DFT results

r²SCAN+U predicts that NiCr2O4 (nickel chromite) (Imma, No. 74) (remark: the magnetic order is undecided) has a net magnetic moment of 0.00 μB per atom. Experimentally, NiCr2O4 (phase not stated) has a saturation moment per atom of 0.043 μB (saturation magnetisation at low temperature).
DFT-r2SCAN gives Zn15RhO16 (Cm, No. 8) (remark: the magnetic order is undecided) a net magnetic moment of 0.09 μB per atom.
DFT-r2SCAN gives Pt3Cu4Zn (Immm, No. 71) a net magnetic moment of 0.00 μB per atom.
r²SCAN+rVV10 predicts that NaBa2Ta3O9 (P-3m1, No. 164) has a net magnetic moment of 0.00 μB per atom.
DFT-r2SCAN gives In5As3Se3 (Cm) a net magnetic moment of 0.00 μB per atom.
DFT-r2SCAN gives AgCdInS3 (Cm, No. 8) a net magnetic moment of 0.00 μB per atom.
r²SCAN+U gives denningite-type CuMnTe4O10 (remark: the magnetic order is undecided) a net magnetic moment of 0.00 μB per atom.
DFT-PBEsol predicts that Sc6TcPd5 (Cmmm, No. 65) has a net magnetic moment of 0.00 μB per atom.
DFT-r2SCAN predicts that BaNi2Sn2 (P4/nmm, No. 129) has a net magnetic moment of 0.00 μB per atom.
DFT-r2SCAN gives HfTiSb (Pnma, No. 62) a net magnetic moment of 0.00 μB per atom.
DFT-r2SCAN predicts that Ca2Sn (dicalcium stannide) (Pnma, No. 62) has a net magnetic moment of 0.00 μB per atom.
r²SCAN+U+rVV10 gives antipovite (Cu5O2(PO4)2) a net magnetic moment of 0.00 μB per atom.